Simulation summary

Within r2SCAN meta-GGA, Cu substituting for Si at the coincidence interface of tetragonal WSi2(110) with Ta-terminated WC-type TaN(0001) (solute on an Si site 1.4 Å from the interface, one per 0.71 nm², 4:9 cell match, 0.2° rotation, TaN strain 3.1% and 2.3%) (remark: not checked against measurements; an idealized interface, with no sites tried inside the TaN) is found to have an impurity segregation energy with respect to a substitutional lattice site in bulk WSi2 (negative if bound) of -0.32 eV.
Within RPBE, Co substituting for W at the (211) twin boundary in C11b WSi2 (solute coverage of one atom per 0.85 nm²) (remark: not checked against measurements) is found to have an energy change on moving the solute from a substitutional site in bulk WSi2 to the most stable segregation site of -0.85 eV.